| Crystal | Symmetry | Method | Heat of formation [eV atom⁻¹] |
|---|---|---|---|
| cubic K8Ni3H12Br2 | Pm-3m | DFT (r2SCAN) | -0.5 |
| tetragonal PtCu4 | I4/m | DFT (r2SCAN) | -0.1 |
| rhombohedral Th2Mn6NiPtP24 | R-3 | DFT (r2SCAN) | -0.6 |
| hexagonal tantalum monosulfide | P-6m2 | DFT (r2SCAN) | -0.8 |